DFT results

At the rev-vdW-DF2 level, orthorhombic ordered MnSe<sub>0.25</sub>Te<sub>0.75</sub> [Pmm2] (+5.4% [100]/[001] shear strain) shows a computed smallest valence-to-conduction band gap at the same k-point of 0.564 eV.